Simulation summary

Formula; Space group; Case; Functional; Remark; Aluminum-27 nuclear quadrupole coupling eQV_zz/h [MHz]; ∫(ρ↑ − ρ↓) dV over the atom's Voronoi cell [electrons]
α-alumina; #167; aluminum vacancy paired with silicon incorporated on the aluminum sublattice, charge +1, spin 3/2, about C3 symmetry, nucleus: Al with 6 O at 1.85 to 1.96 Å, 4.0 Å from the atom with the most spin, mean of 3 alike; r2SCAN on HSE06 geometries; the ground state is unsure; 3.05; 0.006